First-principles data

Sc2Rh3Pt3 (space group Pmmm) | r2SCAN meta-GGA | DOS at the Fermi level: 0.72 per eV per atom
NiGeTe (space group Pmn21) | r2SCAN meta-GGA | DOS at the Fermi level: 0.39 per eV per atom
DyPtSi (space group Pnma) | r2SCAN meta-GGA | DOS at the Fermi level: 0.41 per eV per atom
Ni3Cu2Si2 (space group R-3m) | r2SCAN meta-GGA | DOS at the Fermi level: 0.34 per eV per atom
SrNi3Zn2 (space group P6/mmm) | r2SCAN meta-GGA | DOS at the Fermi level: 0.48 per eV per atom
Sc5MgZr4 (space group P4/mmm) | r2SCAN meta-GGA | DOS at the Fermi level: 1.06 per eV per atom
Pd3Au2Sn2 (space group C2/m) | r2SCAN meta-GGA | DOS at the Fermi level: 0.35 per eV per atom
Y5Sn (space group Cmmm) | r2SCAN meta-GGA | DOS at the Fermi level: 0.97 per eV per atom
Y2Au2Al (space group P4/mbm) | r2SCAN meta-GGA | DOS at the Fermi level: 0.65 per eV per atom
Sr3RhAu2 (space group Pnma) | r2SCAN meta-GGA | DOS at the Fermi level: 0.61 per eV per atom
Zr4ZnSnC2 (space group P-6m2) | r2SCAN meta-GGA | DOS at the Fermi level: 0.48 per eV per atom
MgZr5Ir6 (space group Immm) | r2SCAN meta-GGA | DOS at the Fermi level: 0.62 per eV per atom
BaPtIn4 (space group Cmcm) | r2SCAN meta-GGA | DOS at the Fermi level: 0.35 per eV per atom
CaYbAgSi3 (space group Fmmm) | r2SCAN meta-GGA | DOS at the Fermi level: 0.35 per eV per atom
La2Pd2Sn (space group P4/mbm) | r2SCAN meta-GGA | DOS at the Fermi level: 0.52 per eV per atom
La4GaSeS2 (space group P2/m) | r2SCAN+rVV10 | DOS at the Fermi level: 0.50 per eV per atom